[PBEsol on HSE06 geometries] wurtzite gallium nitride, substitutional technetium on the gallium site, charge +1, spin 1/2, about Cs symmetry, nucleus: Ga with 4 N at 1.94 to 1.98 Å, 3.26 Å from the atom with the most spin: C_Q(⁶⁹Ga) = 11.6 MHz, N↑ − N↓ in the atom's Voronoi cell = 0.009 electrons
[r²SCAN on HSE06 geometries] beta-Ga2O3 [C2/m], Be on Ga's site, charge 0, spin 1/2, on the Ga site with 4 O at a mean 1.84 Å, about Cs symmetry, nucleus: Ga with 6 O at 1.94 to 2.09 Å, 4.19 Å from the atom with the most spin, mean of 2 alike: C_Q(⁶⁹Ga) = 9.01 MHz, N↑ − N↓ in the atom's Voronoi cell = 0.000 electrons